Simulation summary

AlGaS3 in Cc was studied in r2SCAN meta-GGA, where its average distance between Ga and its 4 nearest neighbours equals 2.292 angstrom and its average distance between Al and its 4 nearest neighbours equals 2.268 angstrom.
Within r2SCAN meta-GGA, ZrCo2P2 in P-3m1 (+3% uniaxial strain along [11-20]) is found to have a softest optical mode frequency at q = 0 (negative if unstable) of 159.3 1/cm.
Within r2SCAN meta-GGA, AgGaTe2 in R3m (on the lattice of AgInTe2) is found to have an average nearest-neighbour interatomic distance of 2.705 angstrom and an average Ga-site bond length (4 nearest neighbors) of 2.804 angstrom.
Pt4Al3Sn5 in P-43m was studied in r2SCAN-L, where its formation energy per atom equals -0.6 eV per atom.
Within DFT-LDA, ordered GaTe0.75Se0.25 in Pm (+4.5% shear strain between [100] and [010]) (remark: doubtful: the gap is so narrow that the bands may be crossed or inverted) is found to have a theoretical direct gap E_g,dir of 0.321 eV.
Within r2SCAN meta-GGA, FrRbAg2Te2 in P-3m1 (at 3 GPa) is found to have a softest optical mode frequency at q = 0 (negative if unstable) of 45.86 1/cm.
ordered Mg0.75Hg0.25S in P-43m (at 3 GPa) was studied in DFT (PBEsol), where its softest optical mode frequency at q = 0 (negative if unstable) equals 46.22 1/cm, its isotropic average of the lattice thermal conductivity tensor at room temperature equals 3.617 W/m·K and its directionally averaged lattice thermal conductivity at room temperature without isotope scattering equals 3.662 W/m·K.
Na2LuScSeS3 in Pm was studied in r2SCAN+SOC, where its directional harmonic mean hole mass ⟨1/m_h*⟩⁻¹ equals 0.499 m₀.
Cd3Pt2Au in P4/mmm was studied in r2SCAN+SOC, where its electronic DOS in a window of about ±0.4 eV centered on the Fermi energy equals 0.274 states/eV per atom.
BaCaAuBi in F-43m was studied in DFT (PBEsol) (remark: doubtful), where its mean high-frequency relative permittivity equals 34.50 and its static refractive index n(0) averaged over directions equals 5.874.
BaSr2Mg in P4mm was studied in DFT (PBEsol), where its formation energy per atom equals 0.0 eV per atom.
Within DFT (PBEsol), B2NP in P-4m2 is found to have a softest optical mode frequency at q = 0 (negative if unstable) of 401.7 1/cm.
ordered Sc0.25Ga0.25Al0.5N in P3m1 (at 3 GPa) was studied in r2SCAN meta-GGA, where its softest optical mode frequency at q = 0 (negative if unstable) equals 112.6 1/cm, its isotropic average of the lattice thermal conductivity tensor at room temperature equals 76.50 W/m·K, its lattice thermal conductivity perpendicular to the c axis at room temperature equals 97.75 W/m·K, its lattice thermal conductivity in the c direction at room temperature equals 34.00 W/m·K and its directionally averaged lattice thermal conductivity at room temperature without isotope scattering equals 78.37 W/m·K.
2H-AuAlO2 in P63/mmc was studied in r2SCAN-L, where its formation energy per atom equals -2.0 eV per atom.
Within OFR2, MgAu6In in P-6m2 is found to have a volume per atom of 17 Å^3/atom.
Within r2SCAN meta-GGA, Zn2AsBr in I-42d (on the lattice of Zn2PBr) is found to have a softest optical mode frequency at q = 0 (negative if unstable) of 41.13 1/cm, a mean high-frequency relative permittivity of 6.440 and a static refractive index n(0) averaged over directions of 2.538.
Within HSE06 hybrid DFT, SrNiRuSiGe in C2221 is found to have a volume per atom of 18 Å^3/atom.
Within r2SCAN meta-GGA, ordered Zn0.5Hg0.5O in C2/c (-1.5% biaxial strain in the (001) plane) is found to have a maximum distance from Hg to its first-shell neighbors of 2.008 angstrom and an ε_⊥ (normal to the (001) plane) of 2.297 %.
Within PBEsol+SOC, MoVS2Se2 in P3m1 (at 4 GPa) is found to have an electronic DOS in a window of about ±0.2 eV centered on the Fermi energy of 0.360 states/eV per atom, a largest local magnetic moment (spin contribution) of 0.625 μ_B and a maximum absolute local orbital moment of 0.002 μ_B.
Within HSE06+D3(BJ), GeP in C2/m is found to have a theoretical band gap E_g of 0.0 eV.
CaCuBiTe3 in P21/m was studied in HSE06 hybrid DFT, where its theoretical direct gap E_g,dir equals 1.558 eV.
Within PET-OMat-S (machine-learned potential), CrAg3S4 in P-43m is found to have a bulk modulus of 22 GPa.
BaNiSn3 in I4mm (+1% biaxial strain in the (001) plane) was studied in r2SCAN meta-GGA, where its volume per atom equals 26 Å^3/atom.
Mg5TiSn2 in C222 was studied in DFT-LDA, where its volume per atom equals 20 Å^3/atom.
HfMo2SiC4 in P3m1 was studied in DFT (PBEsol) (remark: without LO-TO splitting), where its highest phonon wavenumber at q = 0 (without LO–TO splitting) equals 763 1/cm.
Within HSEsol, RhCu2 in I4/mmm is found to have a theoretical band gap E_g of 0.0 eV.
Within DFT-LDA, Pb3HgSTe3 in R3m (remark: doubtful: the gap is so narrow that the bands may be crossed or inverted) is found to have a theoretical direct gap E_g,dir of 0.571 eV.
Within r2SCAN+D3(BJ)-ATM, KTlInTaSe4 in I222 is found to have a volume per atom of 31 Å^3/atom.
Within r2SCAN meta-GGA, La2CoNiO6 in R-3 (+2.4% shear strain between [11-20] and [1-100]) is found to have a largest local magnetic moment (spin contribution) of 1.470 μ_B, a strain-induced change in total energy of 1.457 meV atom⁻¹ and a shear stress τ of 1.731 GPa.
Ba2SiS4 in Ama2 (on the lattice of Sr2SiS4) was studied in DFT-LDA, where its theoretical band gap E_g equals 2.8 eV.
Within PET-OMat-S (machine-learned potential), Ti3WRu4 in P4/mmm is found to have an elastic modulus C44 of 105.7 GPa, a Poisson's ratio (Voigt–Reuss–Hill average) of 0.298, a longitudinal acoustic velocity (polycrystalline average) of 5.981 km/s, a polycrystalline transverse sound velocity of 3.207 km/s and an elastic Debye temperature θ_D of 435.3 K.
AgAlSnTe2S2 in C2 was studied in DFT-LDA (remark: doubtful: it includes the strain energy of another functional's geometry), where its formation energy per atom equals -0.4 eV per atom.